Compound	System	Functional	Remark	Result
a free-standing (110) film of 8 cation layers cut from polar orthorhombic (Pca21) HfO2	polar axis c, with 1 × (3 O replaced by 2 N) on each face per 36 Å² cell	r2SCAN+rVV10	not checked against measurements	mean cation–anion bond length in cation layer 1 (numbered from the surface, average of the two faces) 2.061 Å; mean cation–anion bond length in cation layer 2 (numbered from the surface, average of the two faces) 2.133 Å; mean cation–anion bond length in cation layer 3 (numbered from the surface, average of the two faces) 2.139 Å; mean cation–anion bond length in cation layer 4 (numbered from the surface, average of the two faces) 2.124 Å
t-ZrO2 (101) slab in vacuum (P42/nmc, 5 cation layers)	Miller indices refer to a 3.6 × 3.6 × 5.2 Å cell, 1 O per 45 Å² cell on each surface replaced by 2 F each	r2SCAN+rVV10	not checked against measurements	mean cation–anion bond length in cation layer 1 (numbered from the surface, average of the two faces) 2.120 Å; mean cation–anion bond length in cation layer 2 (numbered from the surface, average of the two faces) 2.156 Å; mean cation–anion bond length in cation layer 3 (numbered from the surface, average of the two faces) 2.158 Å
free-standing (001) slab of polar orthorhombic (Pca21) Hf0.5Zr0.5O2 with 6 cation layers	polar axis c, Hf and Zr in alternate planes, with 1 × (O replaced by N on the positive face and O replaced by F on the negative face) per 26 Å² cell	r2SCAN+rVV10	not checked against measurements	average bond length in cation layer 1 from the positive polar surface 2.068 Å; average bond length in cation layer 2 from the positive polar surface 2.135 Å; average bond length in cation layer 3 from the positive polar surface 2.141 Å; average bond length in cation layer 4 from the positive polar surface 2.141 Å; average bond length in cation layer 5 from the positive polar surface 2.141 Å; average bond length in cation layer 6 from the positive polar surface 2.095 Å